Computed values

We ran transition-state theory on ωB97M(2)//ωB97M-V with Lindemann falloff on the gas-phase reaction AlH2F → AlF + H2 (remark: the same calculation in ωB97M-V missed its lab check on main-group rates; the program warned about an electronic state) and found that its log10 of the rate constant in s⁻¹ (300 °C, in 100 Pa of N2) is -20.7.

When H out-diffusion at the Pd(100) surface (θ_H = 1.6 nm⁻², IS: lowest subsurface minimum at depth ≤ 2.15 Å, FS: lowest on-surface minimum, tunneling factor omitted) is calculated with r2SCAN+rVV10 + harmonic transition-state theory on rescaled rev-vdW-DF2 geometries and vibrations, the log10 of the rate constant in s⁻¹ (200 °C) is 12.9, the log10 of the rate constant in s⁻¹ (300 °C) is 12.9 and the log10 of the rate constant in s⁻¹ (400 °C) is 13.0.

We ran r2SCAN+rVV10 + harmonic transition-state theory on rescaled rev-vdW-DF2 geometries and vibrations on sulfur diffusion from below toward the θ-CuAl2(001) surface with Al termination (1.4 S atoms/nm², from its most stable site 2.15 to 5 Å deep to that on the surface) (remark: not checked against measurements; rough, as the saddle is mainly a motion of other atoms) and found that its log10 of the rate constant in s⁻¹ (200 °C) is 6.4, its log10 of the rate constant in s⁻¹ (300 °C) is 7.6 and its log10 of the rate constant in s⁻¹ (400 °C) is 8.4.

When the gas-phase reaction CH3CH(CH3)NCCH2 → CH3CHCH2 + CH2CNH is calculated with transition-state theory on PBE0-D3(BJ)//ωB97M-V with Lindemann falloff (remark: the same calculation in ωB97M-V missed its lab check on main-group rates), the log10 of the rate constant in s⁻¹ (300 °C, in 100 Pa of N2) is -9.6.

When the gas-phase reaction Al(N(CH3)2)Br2 → AlHBr2 + CH3NCH2 is calculated with transition-state theory on PBE0-D3(BJ) with Lindemann falloff (remark: the same calculation in ωB97M-V missed its lab check on main-group rates; the saddle lies below the separated products), the log10 of the rate constant in s⁻¹ (300 °C, in 100 Pa of N2) is -1.2.

We ran transition-state theory on CCSD(T)//PBE0-D3(BJ) with Lindemann falloff on the gas-phase reaction SiH3N(C(CH3)(NCH(CH3)2))(CH(CH3)2) → CH3CH(CH3)NC(CH3)NC(CH3)CH3 + SiH4 (remark: the same calculation in ωB97M-V missed its lab check on main-group rates) and found that its log10 of the rate constant in s⁻¹ (300 °C, in 100 Pa of N2) is -8.5.

When the reaction B-O + H2O → B-OH + H-O of one molecule with one B-O bond in borophosphosilicate glass with three B and two P to 14 Si (modelled as Si28B6P4O75) (at one 1.35 Å bond picked as typical, with the attacked B bonded to 3 O, and the leaving O to 1 B and 1 Si at an angle of 142° to the bond) is calculated with transition-state theory on r2SCAN+rVV10 (remark: not checked against measurements; the glass is a bond-switching model; may be several orders of magnitude too high; no tunnelling or back reaction), the log10 of the rate constant in s⁻¹ (once the molecule is beside the bond, 25 °C) is -8.3 and the log10 of the rate per bond in s⁻¹ (in equilibrium with the gas at 1 bar, 25 °C) is -8.3.

We ran transition-state theory on CCSD(T)//PBE0-D3(BJ) with Lindemann falloff on the gas-phase reaction Al(dmap)Cl2 → Al(CH3)Cl2 + CH3N(CH3)CH2CHO (dmap: 1-dimethylamino-2-propoxide) (remark: the same calculation in ωB97M-V missed its lab check on main-group rates; the saddle lies below the separated products) and found that its log10 of the rate constant in s⁻¹ (300 °C, in 100 Pa of N2) is -13.8.

We ran BEEF-vdW + harmonic transition-state theory on rescaled rev-vdW-DF2 geometries and vibrations on N penetration into Rh(111) (initial state: most stable subsurface site down to 2.15 Å, final state: most stable site 2.15–4.3 Å deep, moving atom: the most weakly adsorbed of 6 N per cell (10.6 nm⁻²), others remain adsorbed) (remark: not checked against measurements) and found that its log10 of the rate constant in s⁻¹ (200 °C) is -0.8, its log10 of the rate constant in s⁻¹ (300 °C) is 1.6 and its log10 of the rate constant in s⁻¹ (400 °C) is 3.3.

When the reaction Si-H + HBr → Si-Br + H2 of one molecule with one Si-H bond in amorphous SiCN:H dielectric whose H atomic fraction is 39% (represented by Si36N22C28H54) (reaction at Si having 1 Si–H, 1 Si–N and 2 Si–C bonds, cleaving a representative 1.5 Å bond to H that is coordinated to 1 Si) is calculated with transition-state theory on r2SCAN+rVV10 (remark: not checked against measurements; the glass is a bond-switching model; may be several orders of magnitude too high; no tunnelling or back reaction), the log10 of the rate constant in s⁻¹ (once the molecule is beside the bond, 25 °C) is -7.1 and the log10 of the rate per bond in s⁻¹ (in equilibrium with the gas at 1 bar, 25 °C) is -7.1.

When inward diffusive transport of B at the mixed Ni–Si termination of NiSi(111) (axes b < a < c, 1.3 B atoms/nm², from its most stable site on the surface to that up to 2.15 Å deep) is calculated with rev-vdW-DF2 + harmonic transition-state theory (remark: not checked against measurements), the log10 of the rate constant in s⁻¹ (200 °C) is 2.8, the log10 of the rate constant in s⁻¹ (300 °C) is 4.6 and the log10 of the rate constant in s⁻¹ (400 °C) is 5.8.

We ran transition-state theory on r2SCAN+rVV10 on the reaction Si-O + HF → Si-F + H-O of one molecule with one Si-O bond in borosilicate glass with an atomic ratio B:Si = 4:15 (modeled as Si30B8O72) (attack on Si bonded to 4 O, cleaving one typical 1.63 Å bond to O that bridges 2 Si at 124°) (remark: not checked against measurements; the glass is a bond-switching model; may be several orders of magnitude too high; the highest of 2 saddles; no tunnelling or back reaction) and found that its log10 of the rate constant in s⁻¹ (once the molecule is beside the bond, 25 °C) is -10.2 and its log10 of the rate per bond in s⁻¹ (in equilibrium with the gas at 1 bar, 25 °C) is -10.6.

We ran transition-state theory on r2SCAN+rVV10 on the reaction Si-Si + HCl → Si-Cl + H-Si of one molecule with one Si-Si bond in hydrogenated amorphous SiC with 42 atomic percent hydrogen (simulated as Si40C44H60) (for cleavage of one typical 2.4 Å bond between the Si under attack (bound to 1 H, 1 C, 2 Si) and the departing Si (bound to 3 C, 1 Si, at 89°, 111° and 119° to that bond)) (remark: not checked against measurements; the glass is a bond-switching model; other bonds change too; may be several orders of magnitude too high; the highest of 2 saddles; no tunnelling or back reaction) and found that its log10 of the rate constant in s⁻¹ (once the molecule is beside the bond, 25 °C) is -13.6 and its log10 of the rate per bond in s⁻¹ (in equilibrium with the gas at 1 bar, 25 °C) is -18.1.

When the gas-phase reaction Nb(CH3)3Cl2 → Nb(CH2)(CH3)Cl2 + CH4 is calculated with transition-state theory on ωB97M-V//PBE0-D3(BJ) with Lindemann falloff (remark: this method missed its lab check on main-group rates), the log10 of the rate constant in s⁻¹ (300 °C, in 100 Pa of N2) is -0.6.

We ran BEEF-vdW + harmonic transition-state theory on rescaled rev-vdW-DF2 geometries and vibrations on inward diffusion of O at the Al-terminated γ-TiAl(110) surface (indices of the four-atom cell, 1.5 O atoms/nm², from its most stable site on the surface to that up to 2.15 Å deep) (remark: not checked against measurements) and found that its log10 of the rate constant in s⁻¹ (200 °C) is -6.3, its log10 of the rate constant in s⁻¹ (300 °C) is -3.0 and its log10 of the rate constant in s⁻¹ (400 °C) is -0.6.

When the gas-phase reaction SiCl3OCH3 → SiHCl3 + HCHO is calculated with transition-state theory on PBE0-D3(BJ) with Lindemann falloff (remark: the same calculation in ωB97M-V missed its lab check on main-group rates), the log10 of the rate constant in s⁻¹ (300 °C, in 100 Pa of N2) is -17.2.

When the gas-phase reaction Al(CH3CH(CH3)O)Cl2 → AlHCl2 + CH3C(CH3)O is calculated with transition-state theory on ωB97M-V//PBE0-D3(BJ) with Lindemann falloff (remark: this method missed its lab check on main-group rates; the saddle lies below the separated products), the log10 of the rate constant in s⁻¹ (300 °C, in 100 Pa of N2) is 2.0.

When the reaction Si-O + HCl → Si-Cl + H-O of one molecule with one Si-O bond in OSG (SiCOH) with one methyl group per Si atom (modeled as Si22C22O33H66) (at one 1.64 Å bond picked for a low transition state, with the attacked Si bonded to O at 1.62, O at 1.64, O at 1.65 and C at 1.84 Å, and the leaving O to 2 Si at an angle of 127° to the bond) is calculated with transition-state theory on r2SCAN+rVV10 (remark: not checked against measurements; the glass is a bond-switching model; may be several orders of magnitude too high; rough, as the saddle's unstable mode wasn't resolved; no tunnelling or back reaction), the log10 of the rate constant in s⁻¹ (once the molecule is beside the bond, 25 °C) is -11.2 and the log10 of the rate per bond in s⁻¹ (in equilibrium with the gas at 1 bar, 25 °C) is -11.3.

When the reaction Si-N + NH3 → Si-NH2 + H-N of one molecule with one Si-N bond in amorphous SiCN:H dielectric whose H atomic fraction is 21% (represented by Si46N32C26H28) (one typical 1.81 Å Si–N bond, bonded neighbours: 3 N and 1 C for the target Si, 3 Si for the outgoing N, whose back-bonds lie at 113° and 121° to the bond) is calculated with transition-state theory on r2SCAN+rVV10 (remark: not checked against measurements; the glass is a bond-switching model; other bonds change too; this glass's gap and easiest reactions may be those of defects; rough, as the saddle's unstable mode wasn't resolved; the search may have missed a lower form; no tunnelling or back reaction), the log10 of the rate constant in s⁻¹ (once the molecule is beside the bond, 400 °C) is -4.1, the log10 of the rate per bond in s⁻¹ (in equilibrium with the gas at 1 bar, 400 °C) is -14.5, the log10 of the rate constant in s⁻¹ (once the molecule is beside the bond, 900 °C) is 2.8 and the log10 of the rate per bond in s⁻¹ (in equilibrium with the gas at 1 bar, 900 °C) is -6.4.

We ran transition-state theory on PBE0-D3(BJ) with Lindemann falloff on the gas-phase reaction Al(C2H5)I2 → AlHI2 + C2H4 (remark: the same calculation in ωB97M-V missed its lab check on main-group rates; the saddle lies below the separated products) and found that its log10 of the rate constant in s⁻¹ (300 °C, in 100 Pa of N2) is -0.6.

When the reaction Si-CH3 + HCl → Si-Cl + CH4 of one molecule with one Si-CH3 bond in porous organosilicate glass (SiCOH) with a CH3:Si ratio of 2:3 (Si27C18O45H54 model) (one representative site, d(Si–C) = 1.83 Å, attacked Si bound to 3 O + 1 C, leaving C to 3 H + 1 Si, ∠Si–C–X = 110°, 111°, 111°) is calculated with transition-state theory on r2SCAN+rVV10 (remark: not checked against measurements; the glass is a bond-switching model; may be several orders of magnitude too high; no tunnelling or back reaction), the log10 of the rate constant in s⁻¹ (once the molecule is beside the bond, 25 °C) is -22.0 and the log10 of the rate per bond in s⁻¹ (in equilibrium with the gas at 1 bar, 25 °C) is -22.7.

We ran rev-vdW-DF2 + harmonic transition-state theory on H out-diffusion at the Al/Ni-terminated NiAl(110) surface (θ_H = 1.4 nm⁻², IS: lowest subsurface minimum at depth ≤ 2.15 Å, FS: lowest on-surface minimum, tunneling factor omitted) (remark: not checked against measurements) and found that its log10 of the rate constant in s⁻¹ (200 °C) is 9.6, its log10 of the rate constant in s⁻¹ (300 °C) is 10.2 and its log10 of the rate constant in s⁻¹ (400 °C) is 10.6.

We ran transition-state theory on PBE0-D3(BJ) with Lindemann falloff on the gas-phase reaction Zr(N(CH3)2)4 → ZrH(N(CH3)2)3 + CH3NCH2 (remark: the same calculation in ωB97M-V missed its lab check on main-group rates; the saddle lies below the separated products) and found that its log10 of the rate constant in s⁻¹ (300 °C, in 100 Pa of N2) is -4.1.

When near-surface H migration away from the bulk at stepped Mo(321) (the most weakly bound atom of an adsorbed layer of 10.8 H atoms/nm² (6 per cell), with the others left on the surface, from its most stable site up to 2.15 Å deep to that on the surface, no tunneling) is calculated with BEEF-vdW + harmonic transition-state theory on rescaled rev-vdW-DF2 geometries and vibrations (remark: not checked against measurements; a lower route may have been missed), the log10 of the rate constant in s⁻¹ (200 °C) is 10.6, the log10 of the rate constant in s⁻¹ (300 °C) is 11.0 and the log10 of the rate constant in s⁻¹ (400 °C) is 11.4.

When the reaction Si-O + HF → Si-F + H-O of one molecule with one Si-O bond in fluorosilicate glass (SiOF) with 7% F (modelled as Si36F8O68) (at one 1.62 Å bond picked as typical, with the attacked Si bonded to 4 O, and the leaving O to 2 Si at an angle of 142° to the bond) is calculated with transition-state theory on r2SCAN+rVV10 (remark: not checked against measurements; the glass is a bond-switching model; may be several orders of magnitude too high; no tunnelling or back reaction), the log10 of the rate constant in s⁻¹ (once the molecule is beside the bond, 25 °C) is -11.3 and the log10 of the rate per bond in s⁻¹ (in equilibrium with the gas at 1 bar, 25 °C) is -11.3.

When the gas-phase reaction CH2CCHC(CH2)OH → CH2CCHCCH + H2O is calculated with transition-state theory on PBE0-D3(BJ) with Lindemann falloff (remark: the same calculation in ωB97M-V missed its lab check on main-group rates), the log10 of the rate constant in s⁻¹ (300 °C, in 100 Pa of N2) is -12.9.

We ran RPBE + harmonic transition-state theory on rescaled rev-vdW-DF2 geometries and vibrations on diffusion of subsurface N toward the Si-terminated C54-TiSi2(111) surface (axes a < b < c, 1.5 N atoms/nm², from its most stable site up to 2.15 Å deep to that on the surface) (remark: not checked against measurements; the clean surface is partly reconstructed) and found that its log10 of the rate constant in s⁻¹ (200 °C) is 8.7, its log10 of the rate constant in s⁻¹ (300 °C) is 9.5 and its log10 of the rate constant in s⁻¹ (400 °C) is 10.0.

When N penetration into Ir(111) (weakest-bound atom of a 5.2 atoms/nm² N adlayer (3 per supercell), from its preferred adsorption site to its preferred subsurface site in the top 2.15 Å, others still adsorbed) is calculated with BEEF-vdW + harmonic transition-state theory on rescaled rev-vdW-DF2 geometries and vibrations (remark: not checked against measurements; metastable, as a structure with two adatoms bonded lies lower), the log10 of the rate constant in s⁻¹ (200 °C) is -11.4, the log10 of the rate constant in s⁻¹ (300 °C) is -7.2 and the log10 of the rate constant in s⁻¹ (400 °C) is -4.2.

We ran transition-state theory on r2SCAN+rVV10 on the reaction Si-O + HF → Si-F + H-O of one molecule with one Si-O bond in densified non-crystalline SiO2 (attack on Si bonded to 4 O, cleaving one typical 1.63 Å bond to O that bridges 2 Si at 148°) (remark: not checked against measurements; the glass is a bond-switching model; may be several orders of magnitude too high; no tunnelling or back reaction) and found that its log10 of the rate constant in s⁻¹ (once the molecule is beside the bond, 25 °C) is 7.4 and its log10 of the rate per bond in s⁻¹ (in equilibrium with the gas at 1 bar, 25 °C) is -11.8.

When P diffusion toward the bulk at the Al-terminated Al3Ta(110) surface (1.4 P atoms/nm², from its most stable site on the surface to that 2.15 to 5 Å deep) is calculated with BEEF-vdW + harmonic transition-state theory on rescaled rev-vdW-DF2 geometries and vibrations (remark: not checked against measurements; the saddle leads to a state with a displaced host atom), the log10 of the rate constant in s⁻¹ (200 °C) is -38.9, the log10 of the rate constant in s⁻¹ (300 °C) is -29.9 and the log10 of the rate constant in s⁻¹ (400 °C) is -23.6.

We ran transition-state theory on ωB97M-V//PBE0-D3(BJ) with Lindemann falloff on the gas-phase reaction SiH(CH3)3 → Si(CH3)2 + CH4 (remark: this method missed its lab check on main-group rates) and found that its log10 of the rate constant in s⁻¹ (300 °C, in 100 Pa of N2) is -15.3.

When outward diffusion of H at the stepped Ru(10-15) surface (1.0 H atoms/nm², from its most stable site up to 2.15 Å deep to that on the surface, no tunneling) is calculated with RPBE + harmonic transition-state theory on rescaled rev-vdW-DF2 geometries and vibrations, the log10 of the rate constant in s⁻¹ (200 °C) is 9.8, the log10 of the rate constant in s⁻¹ (300 °C) is 10.4 and the log10 of the rate constant in s⁻¹ (400 °C) is 10.8.